Computed values

Task: estimate the r²SCAN+rVV10 result for a t-ZrO2 (110) slab in vacuum (P42/nmc, 5 cation layers) (indices in the a, b, c = 3.6, 3.6, 5.2 Å setting, adsorbate-free, no symmetry breaking allowed) (remark: not checked against measurements; keeps its phase only while its symmetry is held).
Answer: excess energy over the most stable geometry identified for the same slab 198 meV per cation